Formula, Symmetry, System, Theory, Remark, Result
ZnInGaO4, R3m, "Hf on Ga's site, ordered model, charge +1, no free-carrier scattering, averaged over directions", PBEsol (partly with r2SCAN force constants) + T-matrix and Boltzmann transport, "the same calculation in r2SCAN missed its lab check on dopants that give free carriers; the defect's scattering is probably a little low; the real, disordered material conducts heat much less well", threshold defect concentration (lowering the lattice thermal conductivity at 300 K by 10%) 6e+19 cm⁻³
amorphous SiO2 with 4.1×10¹⁴ OH/cm², -, "reaction O-[C5H15N2Si]* + MoCl5 → O-MoCl4* + [C5H15N2Si]Cl at a full inhibitor layer of tris(dimethylamino)(methyl)silane (bound by SiMe(NMe2)3 + H* → SiC5H15N2* + C2H7N; 1.4 per nm²), 1.45 nm² cell, gas at 10 Pa", transition-state theory on rev-vdW-DF2//r2SCAN+rVV10, "not checked against measurements; one patch of a glass that a learned potential made; the adsorbed precursor is ionized, so this holds only at about one per cell; the slab has a lower form; with estimated vibrations", "log10 of the net rate per site in s⁻¹, ignoring competing reactions (250 °C) -13.9; log10 of the net rate per site in s⁻¹, ignoring competing reactions (400 °C) -11.0; log10 of the net rate per site in s⁻¹, ignoring competing reactions (550 °C) -9.0"